Simulation summary

KCa4Hg2TlC16 in P-3m1 by r²SCAN+rVV10 -> net moment 0.0 μB/atom
CuPd7O12 in P2/m by DFT (r2SCAN) -> energy of formation -0.5 eV/atom